| Crystal | Space group | Case | experimental value | Method | Remark | Result |
|---|---|---|---|---|---|---|
| O-precovered Ru(0001) (0.25 ML, hcp sites, 2×2) | - | Cl atom (bonded to Si, and to Ru of the surface; Cl-Si 2.20 Å, Cl-surface Ru 2.56 Å) of intact adsorbed Si2Cl6, surface coverage 0.99 nm⁻² | - | r2SCAN on r2SCAN+rVV10 geometries | at best metastable, as a reacted form is lower | ground-state Bader charge of Cl -0.67 e; Cl Bader charge (core-hole state, incl. hole charge) -0.08 e; Bader electron gain ΔN of the adsorbate in response to core ionization (overestimates the transferred charge) 0.57 |
| Co1 Si2(221) surface | Fm-3m, cubic | outer planes as cut: Si2/Co/Si2/Co at depths of 0.0/0.4/0.9/1.3 Å | Co1 Si2 (Fm-3m): work function = 4.4 eV (approximate mid-value of reported values) | RPBE//rev-vdW-DF2 | not checked against measurements | electron work function 5.0 eV |
| gaseous AlCl2(NSi2H6) | - | name: dichloro(disilylamido)aluminium | - | CCSD(T)//ωB97X-D3(BJ) | not checked against measurements | adiabatic ionization energy (AIE) 9.56 eV; AEA 1.19 eV; anion vertical detachment energy 2.51 eV |
| wurtzite ZnO doped with 8.33% Cd on the cation sites | - | stress-free, single Zn44Cd4O48 special quasirandom structure, lowest-barrier path found without constraints for polarization reversal in 48 formula units | - | HSE06 on r2SCAN+rVV10 geometries | not checked against measurements | activation barrier for ferroelectric switching 50.7 meV per formula unit |
| Zn-Zr co-doped wurtzite AlN with 8.33% Zn and 8.33% Zr on the cation sites | - | (0001) film, in-plane biaxial strain +3%, a single quasi-random Al40Zn4Zr4N48 configuration | - | DFT (r2SCAN) | the same calculation in r2SCAN+rVV10 missed its lab check | k_t^2 17.9 % |
| reaction Al(iPr-amd)I2* → AlI2* + iPr-amd* on Al-terminated θ-CuAl2(001) | - | iPr-amd: N,N'-diisopropylacetamidinate | - | RPBE//rev-vdW-DF2 | the saddle has no imaginary mode on a rigid slab; the surface itself rearranges; further bonds break past the saddle; the reactant is unbound in this method, so this means little | E_TS − E_IS, with the adsorbed reactant as initial state 1.09 eV |
| monoclinic HfO2 | P21/c | C on O's site next to In on Hf's site, charge +3, at a 3-fold site of O, C1 symmetry, local vibrational mode: the 3rd highest of 3 | - | DFT (r2SCAN) | its lab check passed, but had no case like this; the structure may be metastable in r2SCAN | ¹²C→¹³C isotope shift of the harmonic frequency for the defect's C atom -17.6 cm-1 |
| the gas-phase dissociative electron attachment e⁻ + WF3 → WF2⁻ + F | - | - | - | r2SCAN-D4//ωB97X-D3(BJ) | not checked against measurements; a ground state's spin is unsure | 0 K thermochemical threshold energy 4.67 eV |
| gas-phase ion-pair formation e⁻ + HfCl(NMe2) → HfCl⁺ + NMe2⁻ + e⁻ | - | - | - | PBE0-D3(BJ)//ωB97X-D3(BJ) | not checked against measurements; the spin-orbit correction may lower a closed shell slightly too much | 0 K thermochemical threshold energy 10.52 eV |
| anation of [Co(H2O)6]³⁺ by NO3⁻ in aqueous medium to yield [Co(NO3)(H2O)5]²⁺ and H2O | - | ligand, in any protonation state: nitrate | - | ωB97M-V/SMD//B3LYP-D4 with no outer waters | this method missed its lab check; the method's mean absolute error on like measurements is 8.1 log units | log10 of the complex formation constant at 25 °C 5.6; standard molar Gibbs energy of reaction at 25 °C -32.0 kJ/mol |
| amorphous In-Ga-Zn oxide (In:Ga:Zn = 1:2:1) | - | In atom (bonded to 6 O at 2.07 to 2.33 Å), defect-free, quenched sample 1 | - | LAK on r2SCAN geometries | such values missed their lab check, which had only other elements; a learned potential made the glass; the sign means little, as η is near 1 | indium-115 quadrupolar coupling C_Q 161 MHz |
| bare Si(100) in the p(2×2) buckled-dimer reconstruction | - | C atom (in CH3Zn; bonded to 3 H and Zn) of reacted ZnMe2 (split into CH3Zn (on Si) and CH3 (on Si)), surface coverage 0.85 nm⁻² | - | r2SCAN ΔSCF on r2SCAN+rVV10 geometries | its lab check passed, but had no case like this; other products may be lower | C 1s BE (vs. E_vac of the adsorbate-free surface, one-point calibration to experiment) 288.53 eV |
| aqueous species Si(C2H3NO2)(OH)3⁻ | - | trigonal bipyramidal, singlet, ligand bound by 1 O on N and 1 carbonyl O; ligand, in any protonation state: acetohydroxamate | - | ωB97M-V/SMD//B3LYP-D4 with no outer waters | - | IAO charge on Si 1.84 e; intrinsic atomic orbital charge on the acetohydroxamate ligand -1.19 e; average IAO charge per hydroxide ligand -0.55 e; intrinsic atomic orbital (IAO) charge of the most positive hydrogen 0.401 e |
| H/InN(0001) | - | reaction GaH(g) + H* → GaH2* (insertion in a surface bond) at a surface In atom, H-covered to 0.75 monolayer, 1.30 nm² periodic surface cell | - | transition-state theory on RPBE//r2SCAN+rVV10 | not checked against measurements | log₁₀ of the first-order rate constant for reaction from the adsorbed state, in s⁻¹, at 400 °C 5.0; log₁₀ of the first-order rate constant for reaction from the adsorbed state, in s⁻¹, at 550 °C 6.4; log₁₀ of the first-order rate constant for reaction from the adsorbed state, in s⁻¹, at 700 °C 7.4 |
| a free-standing (110) film of 6 cation layers cut from tetragonal (P42/nmc) ZrO2 | - | indexed on a 3.6 × 3.6 × 5.2 Å cell, with 1 × (O replaced by 2 Cl) on each face per 26 Å² cell | - | one-shot HSE06 on r2SCAN+rVV10 orbitals and geometries | not checked against measurements | bulk energy of the parent phase with respect to monoclinic P21/c bulk 96.6 meV per cation |
| loss of one H atom from adsorbed CH2CHC to the Ir(111) surface, leaving CHCHC* and H* | - | - | - | harmonic transition-state theory on optB88-vdW//rev-vdW-DF2 | the same calculation in rev-vdW-DF2 missed its lab check on barriers | log₁₀ of the forward rate constant k_f (s⁻¹) at 200 °C 5.6; log₁₀ of the forward rate constant k_f (s⁻¹) at 300 °C 7.0; log₁₀ of the forward rate constant k_f (s⁻¹) at 400 °C 7.9; log10 of the reverse reaction rate per site in s⁻¹ at unit coverages and 300 °C 7.4 |
| an adlayer of atomic Cl on Mo(321) | - | 1.11 nm² cell | - | RPBE//rev-vdW-DF2 | the surface itself rearranges; a forced packing, past saturation | E_f per adsorbate at 14.4 nm⁻² (average, referenced to Cl2(g)) -1.42 eV |
| an isolated pair of neutral Ca and Ti atoms | - | lowest electronic state found, relative to the separate atoms | - | scalar-relativistic ωB97M-V | not checked against measurements | interatomic potential energy U(r) at r = 0.2 Å 8468.0 eV; interatomic potential energy U(r) at r = 0.25 Å 5367.0 eV; interatomic potential energy U(r) at r = 0.3 Å 3526.2 eV; interatomic potential energy U(r) at r = 0.35 Å 2406.6 eV; interatomic potential energy U(r) at r = 0.4 Å 1686.0 eV; interatomic potential energy U(r) at r = 0.45 Å 1216.3 eV |
| reaction NbOCl(g) + e⁻ → NbCl⁻(g) + O(g) | - | - | - | CCSD(T)//ωB97X-D3(BJ) | not checked against measurements; some of this molecule's thresholds have a large triples correction; a ground state's spin is unsure | 0 K thermochemical threshold energy 6.60 eV |
| Si dangling bond (backed by two N and one O) with added Br near the interface of SiO2 on Si3N4 | - | within non-crystalline Si3N4, 0.7 Å from interface no. 2 | - | HISS | one site in one model; its depth differs with its charge; the site was built around H, so may be tight; a lower structure may be missing; not checked against measurements | binding energy of Br relative to a free Br atom (positive if bound), Fermi level at the VBM of amorphous Si3N4 0.82 eV |
| rock-salt polymorph of MgO | - | (111) epilayer, in-plane strain -2%, space group R-3m, pseudocubic a ≤ b ≤ c, monodomain, strain clamped, T = 0 K | - | DFT-PBEsol | not checked against measurements; r2SCAN+rVV10 misses the rise in permittivity seen in real (Be,Mg)O films | secant permittivity along the film normal between ±1 MV/cm 9.23; out-of-plane induced polarization at 1 MV/cm 0.73 μC cm⁻²; electrostatic energy density stored at 1 MV/cm along the film normal 0.36 J/cm³ |
| the gas-phase ligand exchange Al(CH3CH(CH3)O)(CH3)2 + SiH3N(CH3)2 → Al(CH3CH(CH3)O)(N(CH3)2)(CH3) + SiH3CH3 | - | - | - | r2SCAN-D4//ωB97X-D3(BJ) | not checked against measurements | Δ_rH(298 K) -42.5 kJ/mol |
| ZrF4(100) in the β phase | - | reaction Zr* + 4 F* + 3 SiBr4(g) → Zr vacancy + ZrFBr3(g) + 3 SiFBr3(g) at a top Zr atom (originally bonded to 6 F), in-plane supercell area: 1.54 nm2 | - | RPBE//r2SCAN+rVV10 | r2SCAN+rVV10 missed its lab check on which materials etch | overall reaction energy per atom removed -0.02 eV |
| amorphous InGaZnO4 | - | Zn atom (bonded to 4 O; 3.66 Å from the defect) (the higher in coupling of 2 such) at interstitial H (charge -1; as H on metal; nearest metals Ga at 1.6 Å, Ga at 2.1 Å, Zn at 3.3 Å, In at 3.3 Å and Ga at 3.3 Å) | - | LAK on r2SCAN geometries | such values missed their lab check; a learned potential made the glass; usually not the lowest form at this charge | ⁶⁷Zn quadrupole coupling C_Q (eQV_zz/h) 26.1 MHz |